Relaxed structures from a DFT study of S on As's site at the Al core of the 90° Shockley partial in AlAs (F-43m)

They can include metastable forms and reference structures, such as a clean host or a free molecule. Learned potentials proposed many of the starting structures, and made any amorphous part.

The defect in the dipole's cell (Al288As287S, charge +1), relaxed in r2SCAN:
576
Lattice="19.6482 -19.728 0.0167 22.0094 19.728 -0.0284 0 0 16.0645" pbc="T T T"
As 15.681 -13.556 0.01
Al 18.007 -12.731 0.011
As 10.99 -10.261 0.024
As 17.979 -10.269 0.008
Al 20.301 -9.449 0.006
As 20.343 -6.987 0.006
As 27.23 -7.004 0.001
Al 22.662 -6.162 0.003
Al 29.539 -6.219 0.023
Al 8.61 -6.119 0.016
As 29.605 -3.751 0.018
As 36.276 -3.799 -0.007
As 8.517 -3.657 0.014
As 22.796 -3.699 0
Al 3.812 -2.866 0.011
Al 18.216 -2.87 0.001
As 18.585 -0.428 -0.006
Al 1.098 0.415 0.01
Al 7.931 0.395 0.033
As 35.476 2.834 0.01
As 21.197 2.874 -0.005
Al 23.526 3.715 -0.006
Al 37.801 3.711 -0.014
Al 16.683 3.755 -0.004
As 30.653 6.12 0.04
As 16.753 6.196 0.006
As 23.637 6.173 0
Al 19.051 7 0.001
Al 25.966 6.991 0.006
Al 32.99 6.977 0.005
As 12.157 9.424 -0.009
As 19.067 9.452 0.006
As 26.001 9.455 0.001
Al 14.46 10.217 0.03
Al 21.368 10.282 -0.003
Al 28.328 10.283 0.013
As 21.323 12.742 -0.007
As 28.3 12.75 -0.005
Al 16.72 13.481 -0.002
Al 23.631 13.566 -0.011
As 23.511 16.027 -0.024
Al 18.882 16.828 -0.022
As 3.438 -0.416 0.069
Al 30.637 3.638 0.101
As 14.43 12.662 0.075
Al 31.921 -3.021 0.232
Al 13.98 0.608 0.248
As 32.476 -0.612 0.745
Al 11.652 0.601 1.35
As 34.777 -0.617 1.751
As 12.258 -3.572 1.855
As 28.852 -0.474 1.943
Al 24.375 0.428 1.935
As 10.968 2.926 1.923
As 16.987 -16.842 2.01
Al 19.302 -16.014 2.012
As 19.179 -13.558 2.013
As 26.072 -13.528 1.988
Al 14.481 -12.758 2.021
Al 21.489 -12.737 2.012
As 14.477 -10.276 2.015
As 21.456 -10.28 2.009
As 28.339 -10.274 1.998
Al 23.763 -9.458 2.006
Al 30.655 -9.523 2.011
Al 9.828 -9.394 2.035
Al 16.815 -9.447 2.018
As 30.644 -7.09 2.016
As 16.858 -6.978 2.022
As 23.793 -7 2.006
As 9.841 -6.899 2.022
Al 19.197 -6.16 2.016
Al 26.1 -6.187 2.006
Al 12.193 -6.058 1.951
As 5.03 -3.668 2.027
As 19.334 -3.698 2.02
As 26.198 -3.724 2.001
Al 35.149 -3.049 2.019
Al 21.674 -2.863 2.005
Al 28.503 -2.934 2.017
Al 14.705 -2.816 1.985
As 22.025 -0.412 1.988
Al 17.549 0.409 2.032
Al 39.319 0.433 1.968
As 4.231 2.867 1.995
As 17.764 2.869 2.005
As 24.695 2.878 1.993
Al 34.201 3.591 2.022
Al 20.068 3.704 2.007
Al 27.061 3.684 2.003
Al 6.488 3.756 1.957
Al 13.235 3.795 1.972
As 34.151 6.087 2.004
As 13.298 6.229 2.007
As 20.179 6.163 2.009
As 27.142 6.153 2.01
Al 8.717 7.018 1.963
Al 15.608 6.987 2.015
Al 22.488 7 2.009
As 15.614 9.43 2.033
As 22.522 9.462 2.008
As 29.516 9.453 2.022
Al 17.91 10.251 2.016
Al 24.839 10.29 2.008
As 17.868 12.706 2.017
As 24.81 12.756 2.001
Al 20.157 13.546 2.002
Al 27.131 13.594 2.006
As 20.037 16.006 1.987
Al 22.323 16.848 1.983
As 21.989 19.304 1.983
Al 32.935 -6.309 2.125
Al 7.357 -2.793 2.06
As 15.272 -0.421 2.063
Al 4.644 0.421 2.053
Al 29.487 6.966 2.051
As 7.023 -0.341 2.172
As 31.768 2.785 2.156
As 32.891 -3.873 2.268
Al 31.081 0.414 2.479
As 11.793 -0.389 3.667
Al 11.201 -2.761 3.926
As 38.115 -0.423 3.918
Al 27.704 0.417 3.899
Al 35.737 0.419 3.887
As 20.448 -16.852 4.023
Al 22.747 -16.022 4.026
As 15.682 -13.564 4.022
As 22.634 -13.569 4.02
Al 18.01 -12.74 4.021
Al 24.929 -12.744 4.013
As 10.991 -10.269 4.036
As 17.984 -10.279 4.02
As 24.889 -10.295 4.015
Al 20.306 -9.458 4.018
Al 27.19 -9.493 4.009
Al 13.317 -9.397 4.014
As 27.187 -7.055 4.015
As 20.347 -6.997 4.017
As 13.338 -6.907 3.992
Al 29.502 -6.34 4.024
Al 22.664 -6.17 4.014
Al 15.699 -6.121 4.026
Al 8.683 -6.006 4.035
As 29.492 -3.92 4.009
As 36.283 -3.774 4.049
As 15.803 -3.654 4.035
As 22.791 -3.709 4.01
As 8.713 -3.488 4.039
Al 3.791 -2.874 4.025
Al 18.188 -2.852 4.023
Al 25.107 -2.88 4.005
As 3.443 -0.42 4.014
As 25.404 -0.423 3.977
Al 1.122 0.422 3.997
Al 14.091 0.391 4.036
Al 20.922 0.421 4.028
As 28.215 2.841 4.033
As 14.322 2.863 3.965
As 21.206 2.875 4.013
As 35.459 2.862 4.009
As 7.565 3.011 3.997
Al 16.622 3.686 4.007
Al 23.536 3.711 4.004
Al 37.805 3.703 3.986
Al 9.866 3.786 3.951
As 16.723 6.145 4.021
As 9.862 6.229 3.959
As 23.649 6.175 4.011
Al 12.16 7.017 4.008
Al 19.027 6.971 4.016
Al 25.978 7.003 4.015
Al 32.991 6.967 4.019
As 19.055 9.428 4.019
As 12.152 9.452 4.017
As 26.023 9.476 4.013
Al 14.467 10.206 4.048
Al 21.356 10.268 4.016
Al 28.353 10.322 4.022
As 21.315 12.729 4.01
As 28.36 12.81 4.008
Al 16.723 13.497 4.033
Al 23.621 13.557 4.006
As 23.497 16.017 3.993
Al 18.88 16.85 3.986
As 18.579 -0.41 4.081
As 30.649 6.114 4.083
As 14.449 12.642 4.092
Al 30.623 3.631 4.151
Al 31.702 -3.045 4.27
Al 8.047 0.611 4.268
As 31.188 -0.626 4.804
Al 10.368 0.599 5.375
As 28.877 -0.62 5.78
As 34.805 -0.481 5.926
Al 39.299 0.422 5.936
As 10.979 2.932 5.936
As 16.968 -16.851 6.027
Al 19.291 -16.025 6.034
As 19.171 -13.566 6.034
As 26.069 -13.526 6.037
Al 14.515 -12.719 6.03
Al 21.483 -12.746 6.03
As 21.447 -10.288 6.03
As 28.341 -10.276 6.017
As 14.493 -10.249 6.018
Al 23.755 -9.468 6.025
Al 30.651 -9.503 6.043
Al 9.829 -9.397 6.044
Al 16.828 -9.438 6.025
As 16.871 -6.977 6.02
As 23.778 -7.013 6.027
As 9.84 -6.903 6.041
Al 19.206 -6.161 6.023
Al 26.085 -6.216 6.025
Al 12.19 -6.06 6.021
As 26.159 -3.764 6.023
As 5.008 -3.699 6.025
As 19.343 -3.703 6.019
As 12.25 -3.572 6.02
Al 28.467 -3.04 6.006
Al 21.681 -2.868 6.02
Al 35.125 -2.946 6.038
Al 7.321 -2.809 6.031
As 22.04 -0.42 6.027
Al 24.357 0.44 6.004
As 4.221 2.874 6.027
As 17.737 2.865 6.023
As 24.68 2.888 6.019
Al 13.267 3.727 5.98
Al 20.056 3.693 6.018
Al 27.033 3.707 6.019
Al 6.487 3.757 6.035
As 13.293 6.178 6
As 20.171 6.155 6.023
As 27.134 6.17 6.029
As 34.198 6.165 6.025
Al 8.72 7.01 5.974
Al 15.597 6.97 6.03
Al 22.484 6.989 6.019
As 22.518 9.451 6.021
As 29.511 9.468 6.037
Al 17.91 10.236 6.028
Al 24.836 10.277 6.02
As 17.877 12.687 6.029
As 24.8 12.74 6.012
Al 20.159 13.551 6.016
Al 27.12 13.572 6.01
As 20.037 16.016 5.997
Al 22.326 16.856 5.999
As 22.003 19.316 5.972
As 30.642 -7.066 6.053
Al 32.944 -6.301 6.111
Al 14.665 -2.794 6.063
As 6.746 -0.407 6.101
Al 4.474 0.413 6.06
Al 17.377 0.417 6.073
Al 34.278 3.701 6.051
Al 29.475 6.988 6.066
As 15.61 9.417 6.053
As 32.908 -3.861 6.198
As 14.988 -0.347 6.185
As 31.946 2.837 6.174
Al 32.593 0.457 6.489
As 10.223 -0.41 7.675
Al 10.84 -2.792 7.935
Al 27.943 0.422 7.916
Al 35.959 0.399 7.887
Al 9.888 3.776 7.942
As 15.681 -13.555 8.042
As 22.637 -13.563 8.044
Al 18.007 -12.731 8.041
Al 24.926 -12.715 8.032
As 17.979 -10.269 8.039
As 24.904 -10.265 8.039
Al 27.21 -9.456 8.023
Al 13.326 -9.424 8.031
Al 20.301 -9.449 8.036
As 13.368 -6.951 8.008
As 20.343 -6.987 8.037
As 27.23 -7.004 8.034
Al 22.662 -6.162 8.034
Al 15.72 -6.148 8.031
As 36.276 -3.799 8.025
As 15.854 -3.691 8.026
As 22.796 -3.699 8.031
Al 3.813 -2.864 8.042
Al 18.215 -2.87 8.032
Al 25.117 -2.865 8.024
As 18.581 -0.427 8.027
As 25.562 -0.418 7.953
As 38.261 -0.436 7.973
Al 1.095 0.416 8.046
Al 20.901 0.422 8.014
As 35.476 2.834 8.041
As 7.638 2.876 8.033
As 21.196 2.874 8.027
As 28.245 2.862 8.005
As 14.387 3.016 8.024
Al 23.525 3.715 8.026
Al 37.801 3.711 8.016
Al 16.679 3.756 8.036
As 9.859 6.214 7.977
As 16.752 6.197 8.041
As 23.637 6.173 8.032
Al 12.168 6.984 8.007
Al 19.05 7 8.034
Al 25.966 6.991 8.038
Al 32.99 6.977 8.036
As 12.157 9.422 8.021
As 19.067 9.452 8.04
As 26.001 9.455 8.034
Al 21.367 10.282 8.03
Al 28.327 10.282 8.045
As 21.324 12.742 8.026
As 28.3 12.75 8.028
Al 16.72 13.48 8.03
Al 23.631 13.567 8.021
As 23.512 16.027 8.009
Al 18.882 16.827 8.009
As 20.453 -16.853 8.05
Al 22.753 -16.02 8.051
As 10.99 -10.261 8.055
Al 29.539 -6.219 8.055
Al 8.609 -6.119 8.053
As 29.605 -3.751 8.051
As 8.515 -3.657 8.058
As 3.433 -0.415 8.1
Al 7.938 0.397 8.06
Al 30.637 3.638 8.132
As 30.653 6.121 8.072
Al 14.46 10.215 8.06
As 14.43 12.661 8.107
Al 31.921 -3.021 8.264
Al 13.979 0.614 8.283
As 32.476 -0.612 8.777
Al 11.652 0.587 9.39
As 34.777 -0.618 9.783
As 12.262 -3.573 9.89
As 16.978 -16.843 10.044
Al 19.29 -16.012 10.048
As 19.173 -13.556 10.047
As 26.081 -13.537 10.042
Al 21.48 -12.731 10.043
As 14.477 -10.276 10.046
As 21.452 -10.275 10.042
As 28.338 -10.274 10.029
Al 30.656 -9.525 10.04
Al 16.814 -9.446 10.048
Al 23.758 -9.449 10.041
As 30.643 -7.092 10.049
As 23.791 -6.994 10.041
Al 19.196 -6.16 10.046
Al 26.099 -6.185 10.038
Al 12.195 -6.06 9.986
As 26.198 -3.723 10.033
Al 21.674 -2.862 10.036
Al 28.503 -2.934 10.05
Al 14.709 -2.82 10.017
As 28.852 -0.474 9.975
As 22.026 -0.411 10.018
Al 24.375 0.429 9.967
Al 39.313 0.432 10
As 10.935 2.913 9.956
As 17.765 2.868 10.04
As 24.696 2.879 10.024
Al 20.07 3.704 10.04
Al 27.062 3.684 10.035
Al 6.501 3.759 10.002
Al 13.219 3.789 10.016
As 34.15 6.087 10.035
As 13.289 6.223 10.037
As 20.179 6.163 10.042
As 27.143 6.153 10.042
Al 8.722 7.021 9.976
Al 15.603 6.982 10.048
Al 22.489 7.001 10.041
As 22.524 9.464 10.04
Al 17.907 10.248 10.048
Al 24.841 10.293 10.04
As 17.865 12.703 10.049
As 24.814 12.76 10.033
Al 20.155 13.544 10.035
Al 27.136 13.601 10.037
As 20.034 16.004 10.019
Al 22.321 16.846 10.015
As 21.981 19.301 10.014
Al 14.479 -12.758 10.051
Al 9.829 -9.396 10.067
As 16.858 -6.978 10.052
As 9.843 -6.901 10.056
As 5.038 -3.656 10.06
As 19.335 -3.698 10.05
Al 35.149 -3.051 10.051
Al 7.364 -2.778 10.106
As 15.268 -0.422 10.098
Al 4.625 0.414 10.088
Al 17.546 0.407 10.067
As 4.256 2.868 10.061
Al 34.199 3.591 10.053
Al 29.487 6.966 10.083
As 15.609 9.426 10.065
As 29.516 9.453 10.054
Al 32.934 -6.311 10.156
As 7.018 -0.304 10.215
As 31.767 2.785 10.187
As 32.89 -3.874 10.3
Al 31.081 0.414 10.511
As 11.786 -0.389 11.711
Al 27.704 0.418 11.931
Al 35.734 0.418 11.919
Al 24.917 -12.734 12.045
As 24.886 -10.289 12.048
Al 27.189 -9.493 12.04
Al 13.318 -9.4 12.046
As 27.186 -7.055 12.047
As 20.345 -6.994 12.049
As 13.34 -6.909 12.025
Al 22.661 -6.164 12.047
As 29.492 -3.921 12.041
As 22.79 -3.705 12.043
Al 25.106 -2.879 12.038
Al 11.208 -2.766 11.962
As 3.428 -0.427 12.046
As 25.404 -0.423 12.009
As 38.111 -0.426 11.951
Al 1.109 0.418 12.029
As 14.319 2.86 11.999
As 21.21 2.874 12.044
As 35.453 2.861 12.041
S 7.582 3.052 12.037
Al 16.623 3.685 12.039
Al 23.539 3.711 12.036
Al 37.796 3.703 12.018
Al 9.878 3.785 11.976
As 9.833 6.216 11.988
As 23.651 6.176 12.043
Al 12.152 7 12.039
Al 19.026 6.97 12.048
Al 25.979 7.004 12.047
As 12.14 9.437 12.049
As 26.024 9.477 12.045
Al 21.355 10.267 12.048
As 21.314 12.727 12.042
As 28.361 12.813 12.041
Al 23.62 13.555 12.038
As 23.494 16.014 12.025
Al 18.877 16.847 12.018
As 20.44 -16.854 12.055
Al 22.729 -16.012 12.058
As 15.678 -13.564 12.054
As 22.625 -13.562 12.053
Al 18.004 -12.737 12.054
As 10.992 -10.271 12.068
As 17.981 -10.276 12.052
Al 20.301 -9.453 12.051
Al 29.501 -6.341 12.056
Al 15.701 -6.123 12.058
Al 8.685 -6.01 12.067
As 36.28 -3.778 12.081
As 15.807 -3.657 12.067
As 8.72 -3.487 12.073
Al 3.788 -2.879 12.057
Al 18.191 -2.854 12.055
As 18.582 -0.412 12.112
Al 14.091 0.388 12.074
Al 20.924 0.421 12.059
As 28.215 2.841 12.065
As 16.721 6.144 12.053
As 30.649 6.113 12.115
Al 32.992 6.965 12.051
As 19.054 9.427 12.051
Al 14.459 10.197 12.08
Al 28.355 10.323 12.054
As 14.443 12.634 12.123
Al 16.718 13.492 12.065
Al 30.623 3.631 12.183
Al 31.702 -3.046 12.302
Al 8.068 0.627 12.291
As 31.189 -0.626 12.836
Al 10.389 0.634 13.414
As 28.877 -0.62 13.812
As 26.078 -13.54 14.046
As 28.339 -10.275 14.049
Al 28.467 -3.04 14.038
As 34.805 -0.482 13.959
Al 24.358 0.44 14.036
Al 39.295 0.42 13.968
As 4.239 2.868 14.028
As 10.96 2.962 13.97
Al 13.271 3.737 14.008
Al 20.061 3.693 14.048
As 13.289 6.183 14.035
Al 8.724 7.014 14.02
As 24.803 12.743 14.045
Al 20.157 13.55 14.048
Al 27.123 13.576 14.044
As 20.035 16.014 14.029
Al 22.324 16.853 14.031
As 21.998 19.313 14.006
As 16.959 -16.852 14.057
Al 19.278 -16.023 14.063
As 19.165 -13.565 14.064
Al 14.514 -12.719 14.064
Al 21.474 -12.74 14.065
As 21.443 -10.283 14.061
As 14.493 -10.25 14.051
Al 23.749 -9.46 14.055
Al 30.651 -9.505 14.077
Al 9.83 -9.4 14.075
Al 16.827 -9.438 14.059
As 30.641 -7.068 14.085
As 16.871 -6.977 14.054
As 23.776 -7.007 14.058
As 9.842 -6.906 14.072
Al 32.943 -6.303 14.143
Al 19.206 -6.16 14.057
Al 26.084 -6.215 14.057
Al 12.193 -6.064 14.054
As 26.159 -3.764 14.055
As 5.011 -3.691 14.056
As 19.344 -3.703 14.053
As 12.256 -3.575 14.053
Al 21.681 -2.867 14.053
Al 35.124 -2.947 14.07
Al 7.326 -2.802 14.053
Al 14.671 -2.798 14.095
As 6.75 -0.381 14.11
As 22.042 -0.419 14.059
Al 4.462 0.401 14.086
Al 17.383 0.416 14.104
As 17.743 2.863 14.051
As 24.681 2.889 14.052
Al 27.033 3.707 14.051
Al 34.276 3.701 14.084
Al 6.491 3.754 14.061
As 20.173 6.155 14.055
As 27.134 6.171 14.061
As 34.198 6.165 14.059
Al 15.597 6.971 14.062
Al 22.486 6.99 14.051
Al 29.476 6.988 14.098
As 15.608 9.417 14.085
As 22.52 9.453 14.053
As 29.511 9.468 14.069
Al 17.909 10.235 14.06
Al 24.837 10.279 14.052
As 17.875 12.686 14.061
As 32.907 -3.862 14.23
As 14.995 -0.351 14.217
As 31.945 2.836 14.207
Al 32.593 0.456 14.522
As 10.217 -0.401 15.692
Al 27.943 0.422 15.948
Al 35.959 0.399 15.92
As 13.369 -6.952 16.042
Al 10.842 -2.788 15.96
As 25.562 -0.418 15.986
As 38.262 -0.435 16.008
Al 20.904 0.422 16.047
As 7.64 2.874 16.019
As 28.245 2.862 16.038
As 14.393 3.01 16.044
Al 9.887 3.785 16.003
As 9.858 6.221 16.02
Al 12.168 6.988 16.048
As 20.451 -16.854 16.063
Al 22.751 -16.022 16.069
As 22.637 -13.565 16.065
Al 24.927 -12.717 16.059
As 24.904 -10.267 16.056
Al 27.21 -9.457 16.059
Al 13.326 -9.425 16.065
Al 15.72 -6.148 16.065
As 15.855 -3.692 16.061
Al 25.117 -2.865 16.057
